First-principles data

the rocksalt YBi (001) surface (Fm-3m, #225) (19.0-Å-thick slab) was studied in MACE-MPA-0 (machine-learned potential), where its specific surface energy equals 0.46 J/m^2. Within revPBE+U, the (100) surface of Mg4ZnO5 (C2/m) (8.6 Å film) (remark: doubtful: it includes the strain energy of another functional's geometry) is found to have a specific surface energy of 2.91 J/m^2. Experiment gives Ni (Fm-3m) a mean surface energy of 2.28 J/m² (crystal-vapor). Within DFT (PBEsol), the (110) surface of Ni (Fm-3m) (18.4 Å film) is found to have a specific surface energy of 2.70 J/m^2. Within PET-MAD-S 1.6+D3(BJ) (machine-learned potential), the ordered Ga0.8Al0.2P (11-20) surface (R3m, #160) (5.8-Å-thick slab) is found to have a specific surface energy of 1.12 J/m^2. Within TPSS, the (010) surface of Cd3S2Se (Imm2) (6.3 Å film) (remark: doubtful: it includes the strain energy of another functional's geometry) is found to have a specific surface energy of 0.36 J/m^2. Within DFT (PBEsol), the GaAl2PAs2 (11-20) surface (P3m1, #156) (4.0-Å-thick slab) is found to have a specific surface energy of 0.67 J/m^2. the ilmenite-type ZnTiO3 (0001) surface (9.2-Å-thick slab) was studied in rigid-ion Morse (force field), where its specific surface energy equals 0.98 J/m^2. The (001) surface of rock-salt InN (Fm-3m) (7.0 Å film) was studied in SevenNet-0 (machine-learned potential), where its specific surface energy equals 0.48 J/m^2. the TiNbInC (11-20) surface (P-6m2, #187) (4.7-Å-thick slab) was studied in DFT (PBE), where its specific surface energy equals 2.08 J/m^2. the Ga2CS (11-20) surface (R3m, #160) (7.0-Å-thick slab) was studied in PET-MAD-S 1.6 (machine-learned potential), where its specific surface energy equals 1.10 J/m^2. the Cd2ZnTe3 (110) surface (Cmc21, #36) (13.2-Å-thick slab) was studied in RPBE (remark: doubtful: it includes the strain energy of another functional's geometry), where its specific surface energy equals 0.15 J/m^2. the Cd2HgS2Te (11-20) surface (P3m1, #156) (4.3-Å-thick slab) was studied in DFT (PBEsol), where its specific surface energy equals 0.22 J/m^2. Within DFT (PBE), the ordered Zr0.5Ti0.5Si (010) surface (P21/m, #11) (5.6-Å-thick slab) is found to have a specific surface energy of 1.80 J/m^2. the ordered InAs0.4Sb0.6 (11-20) surface (R3m, #160) (4.5-Å-thick slab) was studied in r2SCAN meta-GGA, where its specific surface energy equals 0.38 J/m^2. Within MACE-MPA-0 (machine-learned potential), the AlBN2 (010) surface (Cm, #8) (6.7-Å-thick slab) is found to have a specific surface energy of 1.70 J/m^2. In experiments on Fe (Im-3m), the mean surface energy is 2.1 J/m² (generally measured just below the melting point). Within DFT (PBEsol), the Fe (001) surface (Fm-3m, #225) (13.6-Å-thick slab) (remark: doubtful) is found to have a specific surface energy of 3.81 J/m^2. the Li2GeO3 (110) surface (Cmc21, #36) (9.5-Å-thick slab) was studied in DFT (PBE) (remark: doubtful: it includes the strain energy of another functional's geometry), where its specific surface energy equals 0.84 J/m^2. Within r2SCAN+rVV10, the (100) surface of TiSi (Cmmm) (5.4 Å film) (remark: doubtful: it includes the strain energy of another functional's geometry) is found to have a specific surface energy of 1.90 J/m^2. Experimentally, Au (fcc, Fm-3m) has a mean surface energy of 1.4 J/m². the Au (111) surface (Fm-3m, #225) (12.0-Å-thick slab) was studied in r2SCAN meta-GGA (remark: doubtful: it includes the strain energy of another functional's geometry), where its specific surface energy equals 0.88 J/m^2. the modified-fluorite RuO2 (001) surface (7.2-Å-thick slab) was studied in DFT (PBEsol), where its specific surface energy equals 1.77 J/m^2. the InGaAlAs3 (11-20) surface (P3m1, #156) (4.1-Å-thick slab) was studied in revPBE, where its specific surface energy equals 0.38 J/m^2. Experimentally, Al (phase not stated) has a mean surface energy of 1.08 J/m² (at melting point). the dhcp Al (10-10) surface (4.9-Å-thick slab) was studied in PBE+D3(BJ), where its specific surface energy equals 1.17 J/m^2. Within DFT-LDA, the fluorite-type Al2Cu (110) surface (4.1-Å-thick slab) (remark: doubtful: it includes the strain energy of another functional's geometry) is found to have a specific surface energy of 1.46 J/m^2. Within DFT (PBE), the ordered GeS0.5Se0.25Te0.25 (010) surface (Cm, #8) (5.9-Å-thick slab) (remark: doubtful: it includes the strain energy of another functional's geometry) is found to have a specific surface energy of 0.31 J/m^2.